Calculated properties

r²SCAN run on LiInO in C2/m, at 2 GPa finished: DOS within ~0.4 eV of EF = 0.116 states/eV per atom
TPSS run on ordered Sn0.5Ge0.5Pb7 in P-4m2 (remark: doubtful) finished: DOS within ~0.4 eV of EF = 0.358 states/eV per atom
SCAN run on Al8Co3Ru5 in Pmmm, +3.38% shear strain between [010] and [001] finished: DOS within ~0.4 eV of EF = 0.499 states/eV per atom, total energy per atom referenced to zero strain = 5.959 meV atom⁻¹, shear stress component = 4.643 GPa
MS2 run on WAsBr in P-6m2 finished: DOS within ~0.4 eV of EF = 0.489 states/eV per atom